First-principles data

crystal; system; theory; remark; result
slab of Si(111) whose top-layer atoms are each capped with one H; etch step (*Si)SiH(OH)2 + HCl(g) → *SiH + SiHCl(OH)2(g) (HCl breaking the last Si-Si back bond), 1.15 nm² surface cell; transition-state theory on RPBE//r²SCAN+rVV10; r2SCAN+rVV10 missed its lab check on barriers; "log10(r/s⁻¹) for barrier crossing per vacant site from the gas at 1 Torr and 25 °C -22.2; log10(r/s⁻¹) for barrier crossing per vacant site from the gas at 1 Torr and 250 °C -11.9; log10(r/s⁻¹) for barrier crossing per vacant site from the gas at 1 Torr and 600 °C -6.2"
extra Cu atom in low-density amorphous SiO2; q = -1 e, Fermi level in mid-gap, arithmetic mean over the global-minimum sites of the cells; r²SCAN+rVV10 on r²SCAN geometries; "not checked against measurements; the glass is a bond-switching model"; "heat of solution relative to bulk Cu 4.52 eV; solution energy referenced to the isolated Cu atom 0.39 eV"